With HSE, we obtain for trigonal Y₃GeS₂ (P-3m1, #164) a calculated band-gap energy of 0.00 eV. Calculations on tetragonal Sc₂ZrGaN (P4/mmm, #123) with HSE yield a calculated band-gap energy of 0.00 eV. With HSE06+D3(BJ), we obtain for triclinic AuGaTe₂ (P1, #1) (ε_biax = +0.5% in the (001) plane) a calculated band-gap energy of 0.90 eV. With HSE06+D3(BJ), we obtain for monoclinic Sr₂SnI₆ (C2/m, #12) a calculated band-gap energy of 2.96 eV. Calculations on rhombohedral NaBiTe₂ (R-3m, #166) with PBE0 yield a calculated band-gap energy of 2.11 eV. With optB88-vdW, we obtain for orthorhombic Al₃GaAsSb₃ (Pmm2, #25) a calculated band-gap energy of 0.42 eV. With GGA-PBEsol, we obtain for rhombohedral SrCaZrPbO₆ (R3, #146) (+1.6% uniaxial deformation along [1-100], cell otherwise fixed) a calculated band-gap energy of 2.33 eV. With HSE, we obtain for tetragonal ordered AgSi₀.₅Sn₀.₅ (P4/mmm, #123) a calculated band-gap energy of 0.00 eV. With HSE, we obtain for CaLu2O4 (Fd-3m) a calculated band-gap energy of 5.45 eV. Calculations on Cs2HfF6 (P-3m1) (on the lattice of Fr2HfF6) with HSE yield a calculated band-gap energy of 9.32 eV. With r²SCAN, we obtain for rhombohedral PdSnF₆ (R-3, #148) (ε_biax = +0.75% in the (0001) plane) a calculated band-gap energy of 0.00 eV. With HSE, we obtain for monoclinic AlB₂N₃ (Cm, #8) (at 8 GPa) a calculated band-gap energy of 3.93 eV. With rev-vdW-DF2, we obtain for tetragonal Au₂ZnSiTe₄ (I-4, #82) a calculated band-gap energy of 0.00 eV. Calculations on rhombohedral Ba₃SiSe₄O (R3m, #160) with AK13 yield a calculated band-gap energy of 3.84 eV. Calculations on rhombohedral In₅AlP₆ (R3, #146) with GGA-PBEsol yield a calculated band-gap energy of 1.00 eV. Calculations on cubic GeSi₂N₄ (Fd-3m, #227) (at 2.5 GPa) with r²SCAN yield a calculated band-gap energy of 3.81 eV. Calculations on CdHg4SeTe4 (R3m) (+4.5% biaxial strain in the (11-20) plane, other dimensions held) with GGA-PBEsol yield a calculated band-gap energy of 0.00 eV. Calculations on monoclinic Be₂Si₂BiSb₃ (C2, #5) with HSE yield a calculated band-gap energy of 0.86 eV. With HSE, we obtain for FePtRhGe (F-43m) a calculated band-gap energy of 0.00 eV. With r²SCAN+rVV10, we obtain for beta-PbO (Pbcm, #57) (ε_biax = -0.5% in the (100) plane) a calculated band-gap energy of 2.42 eV. Measurements on unstrained PbO (orthorhombic, Pbcm) find a band gap of 2.7 eV (indirect). With vdW-DF3-opt2, we obtain for tetragonal Cu₃AlS₄ (I-42m, #121) ([001] axis strained uniaxially by +2.25%) a calculated band-gap energy of 0.00 eV. Calculations on Au2CdGeSeSTe2 (Cm) with HSEsol yield a calculated band-gap energy of 0.55 eV. Calculations on trigonal Sn₅Ge₄C₃ (P3m1, #156) with HSE yield a calculated band-gap energy of 0.00 eV. With GW (G₀W₀@r²SCAN), we obtain for triclinic LiSn₂Br₅ (P1, #1) a calculated band-gap energy of 3.10 eV.